compound  symmetry  case  functional  remark  formation energy [eV]
YRuAl11  P-1  neutral Al vacancy (next to 8 Al and 2 Ru), 26-atom cell, from the pure elements  r2SCAN  -  0.49
NbMo$_3$C$_2$N$_2$  #187  neutral Mo vacancy defect (next to 6 C), vs. pure elements, 32 atoms/cell  r2SCAN  -  5.99
Ca$_2$AgZn$_4$Ge$_3$  #115  neutral Ag antisite on the Zn site (site 3 of 3), vs. pure elements, 30 atoms/cell  r2SCAN  -  0.39
CaPbHf2O6  Imm2  neutral Ca-on-Pb antisite, 40-atom cell, from the pure elements  HSE06  -  -4.40
K3Cu2F7  I4/mmm  neutral F vacancy (site 3 of 3), 24-atom cell, from the pure elements  r2SCAN+rVV10  -  3.68
NbWCr$_2$  #123  neutral W vacancy defect, vs. pure elements, 32 atoms/cell  MACE-MPA-0 (machine-learned potential)  -  3.48
YScB4  P6/mmm  neutral C interstitial, 24-atom cell, from the pure elements  r2SCAN  -  2.26
Li2SrSe2  P-3m1  neutral Sr interstitial, 30-atom cell, from the pure elements  PET-OMat-S (machine-learned potential)  -  2.32
LiHfPtAl  #216  neutral Li vacancy defect, vs. pure elements, 32 atoms/cell  r2SCAN  -  0.87
Rh$_5$Ga$_2$Ge  #55  neutral Ga antisite on the Rh site (next to 4 Ga, 1 Ge and 8 Rh), vs. pure elements, 32 atoms/cell  PET-OMAD-S (machine-learned potential)  -  -0.23
In$_2$Ga$_4$P$_3$As$_3$  #115  neutral P interstitial, vs. pure elements, 24 atoms/cell  mBEEF  doubtful: it includes the strain energy of another functional's geometry  3.20
Au$_2$Cu$_3$Zn$_3$  #47  neutral Au vacancy defect, vs. pure elements, 32 atoms/cell  HSE06  doubtful: it includes the strain energy of another functional's geometry  1.05